Simulation summary

compound, symmetry, functional, electron density of states mass [m_e], effective density of conduction states at 300 K [per cm³], distance to the next conduction band [eV], hole mass [m_e], hole density of states mass [m_e], effective density of valence states at 300 K [per cm³]
C6H5CuN4O2S, "P21/c, No. 14", r²SCAN+rVV10, 6.3, 3.9e+20, 0.00, 6.8, 9.0, 6.8e+20